First-principles data

Crystal	System	Functional	Remark	Binding energy (positive if bound) relative to a free OH radical (charge +1 before and after) [eV]	Binding energy (positive if bound) relative to a free OH radical (Fermi level at the VBM of Si) [eV]	Binding energy (positive if bound) relative to a free OH radical (Fermi level at mid-gap of Si) [eV]	Binding energy (positive if bound) relative to a free OH radical (Fermi level at the CBM of Si) [eV]
regular Si-Si bond with added OH near the interface of SiO2 on Si(001) (model 2)	distance from interface 1 into the Si: 1.9 Å	r2SCAN	one site in one model; a lower structure may be missing; not checked against measurements	5.79	4.23	3.85	3.47